Simulation summary

DFT (r2SCAN) gives orthorhombic Ag2ZnGeS4 (Pmn21) a one-dimensional rms displacement of Ag atoms at 298 K of 0.169 angstrom, a one-dimensional rms displacement of Zn atoms at 298 K of 0.123 angstrom, a one-dimensional rms displacement of Ge atoms at 298 K of 0.098 angstrom and a one-dimensional rms displacement of S atoms at 298 K of 0.114 angstrom.
DFT (r2SCAN) predicts that orthorhombic ZnSeO3 (Pnma) has a one-dimensional rms displacement of Zn atoms at 298 K of 0.095 angstrom, a one-dimensional rms displacement of Se atoms at 298 K of 0.073 angstrom and a one-dimensional rms displacement of O atoms at 298 K of 0.087 angstrom.
DFT (r2SCAN) predicts that monoclinic NiCr2S4 (C2/m) has a one-dimensional rms displacement of Ni atoms at 298 K of 0.087 angstrom, a one-dimensional rms displacement of Cr atoms at 298 K of 0.073 angstrom and a one-dimensional rms displacement of S atoms at 298 K of 0.076 angstrom.
DFT (r2SCAN) gives tetragonal Bi2MgO6 (P42/mnm) a one-dimensional rms displacement of Bi atoms at 298 K of 0.060 angstrom, a one-dimensional rms displacement of Mg atoms at 298 K of 0.075 angstrom and a one-dimensional rms displacement of O atoms at 298 K of 0.087 angstrom.